Simulation summary

## N1 Ti1 [No. 194]
r2SCAN results
net magnetic moment μ: 0.00 μ_B/atom

## Ba1 Cu1 [No. 194]
r2SCAN results
modulus of elasticity in shear: 7 GPa
Young's modulus E: 19 GPa

## HfPdAu [I4mm]
G₀W₀@r2SCAN results
τe at 2 eV (G₀W₀): 10.3 fs
mean free path for inelastic scattering of 2 eV electrons at the G0W0 level: 3.5 nm
mean free path for inelastic scattering of 5 eV electrons at the G0W0 level: 0.8 nm
G0W0 hole lifetime at 2 eV: 12.8 fs
inelastic scattering length of holes at 2 eV in the G0W0 approximation: 3.1 nm

## As4 Li1 Mg1 Y3 [No. 160]
r2SCAN+rVV10 results
formation energy per atom: -1.49 eV atom⁻¹